| Compound | Space group | System | Theory | Remark | Result |
|---|---|---|---|---|---|
| TiIr2Al8 intermetallic | Immm | gold dopant on an iridium site (AuIr), 1 in 6 | HSE12 | - | average DOS within approximately ±0.4 eV of the Fermi level 0.161 states/eV per atom |
| Ni2AuSn4 intermetallic | R-3m | neutral antisite tin on the nickel sublattice (SnNi), 28-atom cell | HSE06 | - | average DOS within approximately ±0.4 eV of the Fermi level 0.280 states/eV per atom |
| MoPt3 intermetallic | P4/mmm | - | PBEsol | - | average DOS within approximately ±0.4 eV of the Fermi level 0.809 states/eV per atom |
| hafnium zirconium antimonide (Hf2Zr3Sb3) | P63/mcm | niobium dopant on a hafnium site (NbHf), 1 in 8 | HSE06 | - | average DOS within approximately ±0.4 eV of the Fermi level 0.660 states/eV per atom |
| VCrIr6 intermetallic | P-6m2 | neutral antisite vanadium on the iridium sublattice (site 1 of 2), 24-atom cell | MS-B86bl | - | average DOS within approximately ±0.4 eV of the Fermi level 0.694 states/eV per atom |
| barium palladium germanide (BaPdGe2) | R-3m | - | PBEsol | - | average DOS within approximately ±0.4 eV of the Fermi level 0.349 states/eV per atom |
| Ca4Cu3Al intermetallic | Pmm2 | - | r2SCAN+D3(BJ)-ATM | - | average DOS within approximately ±0.4 eV of the Fermi level 0.624 states/eV per atom |
| aluminum tin sulfide (AlSnS2) | R-3m | neutral aluminum vacancy (VAl), 28-atom cell | r2SCAN+rVV10 | doubtful: the average over energy may be far from the value at the Fermi level itself, and can even change the other way | average DOS within approximately ±0.4 eV of the Fermi level 0.076 states/eV per atom |
| molybdenum phosphide (MoP2) | Cmc21 | bromine dopant on a phosphorus site (BrP) (4-fold site), 1 in 24 | OFR2 | - | average DOS within approximately ±0.4 eV of the Fermi level 0.229 states/eV per atom |
| La2Rh4AgAs3 | C222 | Pd substituting for Rh (site 2 of 3), 1 in 12 | optB88-vdW | - | average DOS within approximately ±0.4 eV of the Fermi level 0.587 states/eV per atom |
| Mo3ReS7Te | Pm | neutral sulfur vacancy (VS) (site 2 of 7), 24-atom cell | r2SCAN+rVV10 | - | average DOS within approximately ±0.4 eV of the Fermi level 0.344 states/eV per atom; spin polarization around the Fermi energy 8.74 %; cell spin magnetic moment 0.858 μB; highest spin magnetic moment among all atomic sites 0.285 μB |
| magnesium copper phosphide (MgCuP) | P63/mmc | gallium dopant on a magnesium site (GaMg), 5.56% Ga | HSE06 | - | average DOS within approximately ±0.4 eV of the Fermi level 0.079 states/eV per atom |
| tungsten ruthenium silicide (WRu3Si2) | P4/mmm | germanium dopant on a silicon site (GeSi), 12.5% Ge | EV93 | - | average DOS within approximately ±0.4 eV of the Fermi level 0.440 states/eV per atom |
| Sr3Ir4Sn4 | I-42m | - | HSE06 | - | average DOS within approximately ±0.4 eV of the Fermi level 0.413 states/eV per atom |
| ordered Hf0.5Ti0.5Te0.75S0.75Se0.5 | P1 | - | r2SCAN+D3(BJ) | - | average DOS within approximately ±0.4 eV of the Fermi level 0.257 states/eV per atom; E_mix (ref. HfTiS3Se and HfTiTe3Se, both Cm) 12.66 meV atom⁻¹ |
| LaY2In9 intermetallic | P4/mmm | zirconium dopant on an yttrium site (ZrY), 1 in 4 | PBEsol | - | average DOS within approximately ±0.4 eV of the Fermi level 0.434 states/eV per atom |
| Nb8ReN9 | Cm | middle pair | HSEsol | - | average DOS within approximately ±0.4 eV of the Fermi level 0.198 states/eV per atom |
| Ta2ReS5Se | Cm | neutral tantalum vacancy (VTa), 36-atom cell | HSE06+D3(BJ) | - | average DOS within approximately ±0.4 eV of the Fermi level 0.330 states/eV per atom |
| MgNi2Al | Fm-3m | neutral C interstitial, 32-atom cell | r2SCAN-L | - | average DOS within approximately ±0.4 eV of the Fermi level 0.482 states/eV per atom |
| titanium vanadium molybdenum nitride (TiV2MoN4) | P3m1 | neutral antisite titanium on the vanadium sublattice (Ti_{V}) (site 2 of 2), 32-atom cell | PBEsol | - | average DOS within approximately ±0.4 eV of the Fermi level 0.430 states/eV per atom |
| Sc3ZrGe2C2 | P3m1 | titanium dopant on a scandium site (TiSc) (site 1 of 3), 1 in 12 | r2SCAN+SOC | - | average DOS within approximately ±0.4 eV of the Fermi level 0.249 states/eV per atom |
| L12 Ni3Ge | - | - | r2SCAN | doubtful: the average over energy may be far from the value at the Fermi level itself, and can even change the other way | average DOS within approximately ±0.4 eV of the Fermi level 0.642 states/eV per atom |
| ordered Hf0.5Ti0.5Rh3 | P4/mmm | neutral antisite rhodium on the titanium sublattice (RhTi), 32-atom cell | SOGGA11 | - | average DOS within approximately ±0.4 eV of the Fermi level 0.905 states/eV per atom |
| ordered Ba0.5Sr0.5Mg2 | F-43m | - | LAK | - | average DOS within approximately ±0.4 eV of the Fermi level 0.768 states/eV per atom |
| FePt2Sn4 intermetallic | P-1 | nickel dopant on an iron site (NiFe), 1 in 4 | PBEsol | - | average DOS within approximately ±0.4 eV of the Fermi level 0.460 states/eV per atom; spin polarization around the Fermi energy -10.08 %; cell spin magnetic moment 2.11 μB; highest spin magnetic moment among all atomic sites 2.285 μB |
| Rh5Pt7 intermetallic | C2/m | palladium dopant on a platinum site (PdPt) (next to 6 Pt and 6 Rh), 1 in 21 | optB88-vdW | - | average DOS within approximately ±0.4 eV of the Fermi level 1.613 states/eV per atom |
| Ir4NiCuGa2 | P4/mmm | neutral Ni-on-Ga antisite (site 2 of 2), 32-atom cell | MVS | - | average DOS within approximately ±0.4 eV of the Fermi level 0.657 states/eV per atom; spin polarization around the Fermi energy -34.18 %; cell spin magnetic moment 10.2 μB; highest spin magnetic moment among all atomic sites 1.030 μB |
| Pt3In2 intermetallic | P63/mmc | yttrium dopant on a platinum site (YPt), 1 in 24 | HISS | - | average DOS within approximately ±0.4 eV of the Fermi level 0.205 states/eV per atom |
| Y2Pt3AlSi4 | P-4m2 | - | PBEsol | doubtful | average DOS within approximately ±0.4 eV of the Fermi level 0.272 states/eV per atom |
| Cr3Si-type Nb3Pt | - | nickel dopant on a platinum site (NiPt), 1 in 8 | HSEsol | - | average DOS within approximately ±0.4 eV of the Fermi level 0.829 states/eV per atom |
| trigonal BaSi2 | P-3m1 | neutral Ba vacancy, 27-atom cell | AM05 | - | average DOS within approximately ±0.4 eV of the Fermi level 0.393 states/eV per atom |
| lanthanum ruthenium indium boride (LaRu2In2B) | P4/mmm | - | r2SCAN+SOC | - | average DOS within approximately ±0.4 eV of the Fermi level 0.409 states/eV per atom |